Simulation summary

[B3LYP-D4/C-PCM with no outer waters] aqueous C2H2O3²⁻, singlet; ligand, in any protonation state: glycolate: ZPVE = 106.6 kJ mol⁻¹
[B3LYP-D4/C-PCM with no outer waters] [ZnF4]²⁻(aq), tetrahedral geometry, singlet state: ZPVE = 13.7 kJ mol⁻¹, harmonic vibrational frequency for symmetric stretching of the bonds to zinc = 439 cm⁻¹, number of atoms directly bonded to the zinc atom = 4
[B3LYP-D4/C-PCM with no outer waters] [Cu(C3H3N2)2]⁻ anion in water, linear, singlet, ligand bound by 2 ring N; ligand, in any protonation state: imidazole: ZPVE = 316.2 kJ mol⁻¹, number of atoms directly bonded to the copper atom = 2
[B3LYP-D4/C-PCM with no outer waters] [RuF6]³⁻ in aqueous solution, octahedral, one unpaired electron: ZPVE = 24.2 kJ mol⁻¹, harmonic vibrational frequency for symmetric stretching of the bonds to ruthenium = 474 cm⁻¹, number of atoms directly bonded to the ruthenium atom = 6
[B3LYP-D4/C-PCM with no outer waters] [LaF5]²⁻(aq), singlet trigonal-bipyramidal complex: ZPVE = 12.2 kJ mol⁻¹, harmonic vibrational frequency for symmetric stretching of the bonds to lanthanum = 362 cm⁻¹, number of atoms directly bonded to the lanthanum atom = 5